Simulation summary

- tetragonal MnZn₂Al (#123): DFT (r2SCAN) CIE 1976 lightness 80, CIELAB red-green coordinate a* -3, b* value 6, chroma (C*_ab) 6
- orthorhombic Ir₂NiGe (#69): DFT (r2SCAN) CIE 1976 lightness 80, CIELAB red-green coordinate a* 2, b* value 0.00, chroma (C*_ab) 2